First-principles data

At the GGA-PBEsol level, CoNiSi4 (P4/mmm) shows a heat of formation of -0.56 eV atom⁻¹.
At the G0W0@r2SCAN (with r2SCAN's spin-orbit coupling added) level, cubic CdTe shows a calculated G₀W₀+SOC gap difference E_g(direct) − E_g(fundamental) of 0.00 eV.
At the r2SCAN+rVV10 level, As3NaSi3 (Pbam) shows a volume of 23.1 Å3/atom.
At the r2SCAN+U level, ZnFe2O3 (F222) shows a B_0 of 126 GPa.
At the r2SCAN+rVV10 level, Ni3In2Se (P-6m2) shows a theoretical density of 8.26 g cm⁻³, a formation energy ΔE_cp relative to the most competing phases of 115 meV atom⁻¹, a cohesive energy E_c of 3.96 eV atom⁻¹ and a DOS(E_F) of 0.54 per eV per atom.
According to r²SCAN, Fe6Co (R-3m) has a maximum atomic magnetic moment μ_max of 2.88 μ_B, a spontaneous magnetization of 2.53 T, a Fermi-level spin polarization magnitude of 60 % and an energy of the lowest non-ferromagnetic order relative to the ferromagnetic state of 160 meV per magnetic atom.
At the r2SCAN+rVV10 level, B5C2 (C2) shows a net magnetization of 0.00 Bohr magnetons per atom.
According to r²SCAN, C2GaHf4In (Pmma) has a heat of formation of -0.82 eV atom⁻¹.
According to r²SCAN, LiSn4 (P-6m2) has a modulus of elasticity in shear of 16 GPa and an elastic modulus of 43 GPa.
At the HSE06 level, ordered Sn0.5Ge0.5Te (R3m) shows a calculated energy band gap of 0.61 eV.
According to r2SCAN+U, Mg3Cr2Si3O12 (Ia-3d) has a heat of formation of -2.92 eV atom⁻¹.
At the r²SCAN level, ordered In0.25Ga0.75N (I-42m) shows a volume of 12.4 Å3/atom.
At the r2SCAN with independent particles and G0W0's gap, at 1550 nm level, MgNb2O4 (Pnnm) (gap: G0W0, wavelength: 1550, thickness: 500) shows an index of refraction at λ = 1550 nm (if hν is below the direct bandgap) of 2.81 and a birefringence at 1550 nm (if below the direct band gap) of 1.006.
According to r2SCAN+U, cubic Ag2O has a heat of formation of -0.20 eV atom⁻¹. Measurements on it find a formation enthalpy of -31.05 kJ/mol (298.15 K).
At the HSE06 level, Ca3Ta4O12F2 (R-3m) shows a calculated energy band gap of 5.09 eV.
At the r²SCAN level, NiPrSi (I4_1md) shows a theoretical density of 6.36 g cm⁻³, a formation energy ΔE_cp relative to the most competing phases of -9 meV atom⁻¹ and a DOS(E_F) of 0.79 per eV per atom.
At the HSE06 level, scheelite-type PbWO4 (I41/a) shows a calculated energy band gap of 4.43 eV. Experiment gives it a band gap of 3.9 eV (scheelite).
At the Boltzmann equation in PET-MAD, on a structure that the potential relaxed and DFT didn't level, Sr3Sc2Ge3O12 (Ia-3d) (temperature: 300) shows a directionally averaged lattice contribution to the thermal conductivity at room temperature (MLFF + BTE) of 6.47 W/mK, a MLIP-BTE lattice thermal conductivity κ_L in the best-conducting direction at room temperature of 6.47 W/mK, a lattice thermal conductivity along the least conductive direction at room temperature (BTE, machine-learned potential) of 6.47 W/mK, a max/min LTC anisotropy at room temperature (MLIP-BTE) of 1.00, a directionally averaged lattice thermal conductivity κ_L of the isotopically pure crystal at room temperature from the phonon BTE with an ML potential of 6.50 W/mK and an avg. phonon linewidth/frequency (300 K, BTE, ML potential) of 1.29 %.
At the r²SCAN level, AlCaCu2Ni2 (Cmmm) shows a net magnetization of 0.00 Bohr magnetons per atom.
According to Boltzmann equation in r2SCAN, LiZnP (F-43m) (temperature: 300) has a r2SCAN direction-averaged lattice thermal conductivity κ_L at room temperature of 9.1 W/mK, a κ_lat along the lowest-conductivity axis (T = 300 K, BTE, r²SCAN) of 9.09 W/mK, a lattice thermal conductivity anisotropy ratio κ_max/κ_min at room temperature (BTE, r2SCAN) of 1.00, a mean fractional phonon linewidth at room temperature from r²SCAN Boltzmann transport calculations of 2.90 % and a fraction of the phonon thermal conductivity carried by interband tunneling at room temperature (r2SCAN BTE) of 1.00 %.
At the BEEF-vdW level, Ga2Sc (Cmcm) shows a heat of formation of -0.46 eV atom⁻¹.
According to HSE06, La2MgGeO6 (R-3) has a calculated energy band gap of 6.00 eV.
According to r²SCAN, C2Mg3N10Zr9 (Cmmm) has a ratio of the second-largest to the largest principal plasma energy of 0.93, a fraction of incident solar radiation absorbed by a flat surface of 52 %, a visible light transmittance of a film 200 nm thick of 8 %, a plasmonic figure of merit −ε′/ε″ at 555 nm of 0.00, a R(555 nm) of 8 % and a difference in reflectivity between polarization directions at a wavelength of 555 nm of 1 points.
According to HSE06+D3, AsInKSbZn (Pnma) has a heat of formation of -0.40 eV atom⁻¹.